DFT results

4H-SiC (P63mc), Ir on Si's site, 4H polytype, charge -2, spin 3/2, on the hexagonal site of Si, about C3v symmetry, nucleus: C with 4 Si at 1.87 to 1.90 Å, 4.8 Å from the atom with the most spin, mean of 3 alike; r2SCAN on HSE06 geometries; atomic spin population (Voronoi partitioning) 0.011 electrons
m-hafnia, substitutional S on the O site next to Cu at an interstitial site (S_{O}–Cu_{i}), charge 0, spin 1/2, on the O site with 3 Hf at a mean 2.08 Å, about C1 symmetry, nucleus: Hf with 7 O at 2.08 to 2.28 Å and 1 Cu at 2.65 Å, 2.65 Å from the atom with the most spin; PBEsol on HSE06 geometries (remark: this charge is never the stable one); atomic spin population (Voronoi partitioning) 0.142 electrons